Calculated properties

At the LDA level, W2CaBaO8 (space group I-4, tetragonal) (ε_biax = -0.5% in the (001) plane) shows a volume per atom of 14.1 Å3/atom.
According to PBEsol, NiPd3Co4 (space group Amm2, orthorhombic) (ε_biax = -3% in the (001) plane) has a volume per atom of 11.8 Å3/atom.
At the PET-OMat-S+D3(BJ) (machine-learned potential) level, SnCeSr2O6 (space group P4/mmm, tetragonal) (under an applied pressure of 6 GPa) shows a volume per atom of 14.7 Å3/atom.
At the SevenNet-l3i5 (machine-learned potential) level, Ta3NbO10 (space group Pm) shows a volume per atom of 17.9 Å3/atom.